Simulation summary

Ti2HgBr4 (C2/m), (010) facet, 8.6 Å film by r2SCAN => surface energy 0.28 J/m2
Ni4Au2Si7 (C2/m), (001) facet, 14.9 Å film by HSE06 => density of states within about 0.2 eV of the Fermi level 0.281 states/eV per atom
Nb2VAu (P4/mmm), (110) facet, 9.1 Å film by r2SCAN+SOC => work function 4.37 eV
InAl2N3 (Imm2), (100) facet, 9.6 Å film by TPSS => electron affinity 3.79 eV